Calculated properties

HSE06 predicts that Br(N) in h-boron nitride has a shortest Br–B bond length, q = -2 of 1.98 Å and an off-center displacement of Br (charge state -2) of 1.87 Å.